DFT results

formula & symmetry & case & method & remark & calculated bandgap energy [eV] \\
\hline
MoWB & P4/mbm, #127 & - & DFT (r2SCAN) & - & 0.00 \\
W3Mo2S6Se4 & Cm & sheet, 1 layer & rev-vdW-DF2 & - & 1.66 \\
Ga4TeSeS2 & - & 2D sheet & hybrid DFT (HSE06) & - & 2.42 \\
Ru4Ir4Ni & I4/mmm & - & HSE12s & - & 0.00 \\
Cd$_{2}$Si$_{2}$As$_{3}$P & C2, #5 & - & hybrid DFT (HSE06) & - & 1.73 \\
(110) SrCuGe surface & I4$_{1}$md, #109 & thickness t = 6.1 Å & DFT (PBEsol) & - & 0.00 \\
(110) Ta$_{8}$Co surface & I4/mmm, #139 & thickness t = 20.3 Å & optB88-vdW & - & 0.00 \\
CdZn$_{3}$Te$_{4}$ & R3m, #160 & - & HISS & - & 2.14 \\
(11$\bar{2}$0) CaAlSiH surface & P3m1, #156 & thickness t = 4.1 Å & DFT (r2SCAN) & - & 0.62 \\
(010) CaMgNi$_{2}$In$_{4}$ surface & Amm2, #38 & thickness t = 8.4 Å & hybrid DFT (HSE06) & - & 0.00 \\
calcium metagermanate & I4/mcm, #140 & - & hybrid DFT (HSE06) & - & 3.55 \\
(110) VCrIrSi surface & F$\bar{4}$3m, #216 & thickness t = 6.2 Å & DFT (r2SCAN) & doubtful & 0.00 \\